GaAlN2 [Pna21] (face: (0 1 0)) was studied in a search for surface states (r2SCAN), where its theoretical energy range of the band gap covered by surface states equals 0.47 eV, its theoretical extent of occupied surface states into the band gap equals 0.09 eV and its theoretical energy depth to which empty surface states extend into the bandgap equals 0.38 eV.

Within a search for surface states (r2SCAN), SrBe2N2 [I4/mcm] (face: (1 0 0)) is found to have a theoretical energy range of the band gap covered by surface states of 0.35 eV, a theoretical extent of occupied surface states into the band gap of 0.35 eV and a theoretical energy depth to which empty surface states extend into the bandgap of 0.00 eV.

Within a search for surface states (r2SCAN), FeSi-type RuSi [P213] (remark: may differ on a face or cut of like energy) is found to have a theoretical energy range of the band gap covered by surface states of 0.29 eV.

beta-HfMo2O8 (face: (0 0 1)) was studied in a search for surface states (r2SCAN), where its theoretical energy range of the band gap covered by surface states equals 0.19 eV, its theoretical extent of occupied surface states into the band gap equals 0.19 eV and its theoretical energy depth to which empty surface states extend into the bandgap equals 0.00 eV.